First-principles data

Q: What does HSE06+D3 give for Sr19In2Sn19O40 (strontium indium tin oxide) (space group C2)?
A: The theoretical band gap with spin-orbit coupling is 0.68 eV, the density is 5.05 g/cm³ and the energy above competing phases is 232 meV/atom.

Task: estimate the HSE06 hybrid DFT result for FeGeSi30 (space group P1).
Answer: theoretical band gap with spin-orbit coupling 1.22 eV

Task: estimate the HSE06 hybrid DFT result for Li6Ba8Mg2NF23 (space group Immm).
Answer: theoretical band gap with spin-orbit coupling 3.84 eV

Q: What does HSE06 hybrid DFT give for Sr12AuTa7O32 (strontium gold tantalum oxide) (space group P1)?
A: The theoretical band gap with spin-orbit coupling is 3.49 eV, the density is 6.28 g/cm³ and the energy above competing phases is 91 meV/atom.

Task: estimate the HSE06 hybrid DFT result for Y2Bi12ScIrO24 (space group R-3).
Answer: theoretical band gap with spin-orbit coupling 2.44 eV

Q: What does HSEsol give for Mg5Cd24SnSe30 (space group P1)?
A: The theoretical band gap with spin-orbit coupling is 0.90 eV, the density is 5.28 g/cm³ and the energy above competing phases is 23 meV/atom.

Task: estimate the HSE06 hybrid DFT result for W9TeO30 (space group Pmma).
Answer: theoretical band gap with spin-orbit coupling 1.18 eV, density 6.85 g/cm³ and energy above competing phases 24 meV/atom

Q: What does HSE06 hybrid DFT give for In8Ga7Al16IrO48 (space group P1)?
A: The theoretical band gap with spin-orbit coupling is 2.01 eV, the density is 5.06 g/cm³ and the energy above competing phases is 111 meV/atom.

Task: estimate the r2SCANh result for Cu15GaB16Se16S16 (space group P1).
Answer: theoretical band gap with spin-orbit coupling 1.36 eV, density 4.94 g/cm³ and energy above competing phases 73 meV/atom

Task: estimate the HSE06 hybrid DFT result for Li2TlZn4GaS8 (space group P-42m).
Answer: theoretical band gap with spin-orbit coupling 2.78 eV

Task: estimate the HSE06 hybrid DFT result for Ra2Sr2Ta3NbO14 (space group Pmm2).
Answer: theoretical band gap with spin-orbit coupling 3.08 eV, density 7.60 g/cm³ and energy above competing phases -3 meV/atom

Task: estimate the HSE06 hybrid DFT result for GaAl7Sb8 (gallium aluminum antimonide) (space group P3m1).
Answer: theoretical band gap with spin-orbit coupling 1.08 eV

Q: What does r2SCANh give for Mg11InSe4S8 (space group P1)?
A: The theoretical band gap with spin-orbit coupling is 1.44 eV, the density is 2.74 g/cm³ and the energy above competing phases is 76 meV/atom.

Task: estimate the HSE06 hybrid DFT result for K4Bi3SbO12 (space group P-1).
Answer: theoretical band gap with spin-orbit coupling 2.83 eV

Task: estimate the r2SCANh result for La8Ti7IrNb7MoO48 (space group P1).
Answer: theoretical band gap with spin-orbit coupling 1.45 eV, density 5.79 g/cm³ and energy above competing phases 15 meV/atom

Q: What does HSE06 hybrid DFT give for Hf7SnO16 (space group P2)?
A: The theoretical band gap with spin-orbit coupling is 5.76 eV.